At the DFT (PBEsol) level, La3Ti2ScO9 [P4/mmm] (remark: doubtful) shows a D(E) averaged from about 0.4 eV below to about 0.4 eV above E_F of 0.423 states/eV per atom.

At the DFT (LDA) level, Hf5Zr2C7 [C2/m] shows a D(E) averaged from about 0.4 eV below to about 0.4 eV above E_F of 0.151 states/eV per atom.

At the PW91 level, ReMo3S8 [P-6m2] shows a D(E) averaged from about 0.4 eV below to about 0.4 eV above E_F of 0.259 states/eV per atom.

At the MS2 level, TaNb2C3 [Cm] shows a D(E) averaged from about 0.4 eV below to about 0.4 eV above E_F of 0.420 states/eV per atom.

At the LDA (VWN) level, CdCoO2 [Pmmm] (remark: doubtful: the run may have ended in a false, metastable or unconverged electronic or spin state) shows a D(E) averaged from about 0.4 eV below to about 0.4 eV above E_F of 0.933 states/eV per atom.

According to DFT (PBE), MnFe2CoNi8 [Pmm2] ((010) in-plane biaxial strain of -0.8%) has a D(E) averaged from about 0.4 eV below to about 0.4 eV above E_F of 0.839 states/eV per atom, a spin polarization near E_F of -36.29 %, a highest spin magnetic moment among all atomic sites of 3.266 μ_B, an energy difference ΔE with respect to the unstrained lattice of 1.210 meV/atom and a half-trace of the in-plane stress tensor (compression negative) of -2.250 GPa.

According to revTPSS, ordered W0.375Mo0.625N [P-3m1] ((0001) in-plane biaxial strain of -3%) has a D(E) averaged from about 0.4 eV below to about 0.4 eV above E_F of 0.368 states/eV per atom.

According to RPBE, LiHgB12 [P6/mmm] (on the lattice of LiHgC12) (remark: doubtful: it relaxed to a cell whose proportions differ from the given one's by over 8%) has a D(E) averaged from about 0.4 eV below to about 0.4 eV above E_F of 0.356 states/eV per atom.

According to DFT (PBE), CoWP [Pnma] has a D(E) averaged from about 0.4 eV below to about 0.4 eV above E_F of 0.638 states/eV per atom.

At the DFT (LDA) level, α-AgF2 [Pbca] (+3% biaxial strain in the (001) plane) shows a D(E) averaged from about 0.4 eV below to about 0.4 eV above E_F of 0.504 states/eV per atom.

At the PBE+D3(BJ) level, NbW3S8 [P-6m2] (remark: doubtful) shows a D(E) averaged from about 0.4 eV below to about 0.4 eV above E_F of 0.187 states/eV per atom.

According to SCAN, TiSnSe4 [Imma] has a D(E) averaged from about 0.4 eV below to about 0.4 eV above E_F of 0.262 states/eV per atom.

According to DFT (PBE), ZrWAlC [P-6m2] has a D(E) averaged from about 0.4 eV below to about 0.4 eV above E_F of 0.514 states/eV per atom.

According to DFT (r2SCAN), IrRh2Co9 [P-62m] ((0001) in-plane biaxial strain of +2.25%) (remark: doubtful: the average over energy may be far from the value at the Fermi level itself, and can even change the other way) has a D(E) averaged from about 0.4 eV below to about 0.4 eV above E_F of 0.936 states/eV per atom.

At the SCAN level, PbGeCSi [P3m1] shows a D(E) averaged from about 0.4 eV below to about 0.4 eV above E_F of 0.189 states/eV per atom.

According to PBE+D2, Y2Zn17 [R-3m] has a D(E) averaged from about 0.4 eV below to about 0.4 eV above E_F of 0.231 states/eV per atom.